DFT results

## In2GaPSb2 (space group P3m1, trigonal), (11-20) face, film thickness 8.7 Å
GGA-PBEsol results
ionisation energy: 4.73 eV

## Mg2Ge3O8 (space group P6_3mc, hexagonal), point defect Zn_{Mg} (4-fold site), sublattice concentration 1/4
GGA-PBEsol results
ΔE_sub: 2.50 eV

## Sc2BiO (space group P4/nmm, tetragonal), (001) face, film thickness 8.3 Å
r2SCAN+rVV10 results
E_vac − EF: 3.21 eV

## WPd2 (space group Immm, orthorhombic), (100) face, film thickness 5.5 Å
DFT-LDA results
E_vac − EF: 4.90 eV

## V7Si (space group I4/mmm, tetragonal)
GGA-PBEsol results
remark: without LO-TO splitting
highest-frequency Γ mode without LO–TO splitting: 361 cm-1

## ZrCoNiZn (space group F-43m), neutral Ni-on-Co antisite, 32-atom cell
GGA-PBEsol results
density of states within about 0.4 eV of the Fermi energy: 0.738 states/eV per atom
spin polarization near EF: 3.91 %

## Pt3Se4Te2 (space group R3, rhombohedral), point defect Sb_{Te} (site 2 of 2), sublattice concentration 1/8
r2SCAN+D3(BJ) results
density of states within about 0.4 eV of the Fermi energy: 0.263 states/eV per atom

## BaPdTe (space group P6_3/mmc, hexagonal), point defect V_{Ba}^{×}, 24-site supercell, all Δμ = 0 relative to the elemental phases
r2SCAN meta-GGA results
energy of formation: 3.95 eV

## W4SnS10 (space group Cm)
PET-OMat-S+D3(BJ) (machine-learned potential) results
incompressibility: 50 GPa

## MgRh4Zn3 (space group R-3m), (11-20) surface, 4.2 Å film
HSE06 hybrid DFT results
E_vac − EF: 4.57 eV

## RhAsS (space group Pca2_1, orthorhombic), (010) face, film thickness 5.8 Å
HISS results
calculated Eg: 1.18 eV
experiment: bulk RhAsS (phase not stated): band gap = 1.2 eV

## TaNb2Ir (space group P42/mmc), neutral N interstitial, 32-atom cell
r2SCAN meta-GGA results
density of states within about 0.4 eV of the Fermi energy: 0.603 states/eV per atom

## Mg12PtIn3 (space group P4/mmm, tetragonal), point defect In_{i}^{×}, 32-site supercell, all Δμ = 0 relative to the elemental phases
GGA-PBEsol results
energy of formation: 1.16 eV

## GaAl2AsSb2 (space group I-4m2, tetragonal), (100) face, film thickness 8.5 Å
PBEsol+D3(BJ) results
electron affinity χ: 4.13 eV

## KICl2 (space group P6_3/mmc, hexagonal), (11-20) face, film thickness 10.0 Å
HSE06 hybrid DFT results
calculated lowest direct bandgap: 3.291 eV

## benitoite-type BaSi4O9, point defect Cd_{Si} (6-fold site), sublattice concentration 1/8
GGA-PBEsol results
calculated largest eigenvalue gap in the neighborhood of the Fermi level: 4.255 eV
calculated ε(lowest unoccupied) − ε(highest occupied): 0.103 eV

## Y8Si3Ge5O28 (space group P1)
LAK results
remark: doubtful: it includes the strain energy of another functional's geometry
heat of formation: -3.15 eV per atom

## MoBiO4 (space group Pnc2, orthorhombic), point defect Bi_{Mo}^{×}, 24-site supercell, all Δμ = 0 relative to the elemental phases
HSE06 hybrid DFT results
remark: doubtful: it includes the strain energy of another functional's geometry
energy of formation: 2.22 eV

## TaCu2Zn3 (space group P4/mmm, tetragonal), point defect V_{Zn}^{×} (14-fold site), 24-site supercell, all Δμ = 0 relative to the elemental phases
PET-MAD-S 1.6 (machine-learned potential) results
energy of formation: 1.37 eV

## Al4TiO8 (space group C2/m), Pb substituting for Al (4-fold site), 1 in 12
SCAN+rVV10 results
M_tot per cell: 1 Bohr magnetons
largest on-site spin moment: 0.243 Bohr magnetons

## SrLaCu2Sb2 (space group P-3m1, trigonal), (11-20) face, film thickness 6.6 Å
r2SCAN+SOC results
density of states within about 0.2 eV of the Fermi energy: 0.452 states/eV per atom

## Hf2Zr3Al (space group Amm2, orthorhombic)
LAK results
remark: doubtful: it includes the strain energy of another functional's geometry
heat of formation: -0.10 eV per atom

## Nb6CP2 (space group C2/m, monoclinic), (110) face, film thickness 9.5 Å
r2SCAN meta-GGA results
E_vac − EF: 3.68 eV

## Zr6MnSn2 (space group P-62m, hexagonal)
PET-OMat-S (machine-learned potential) results
incompressibility: 103 GPa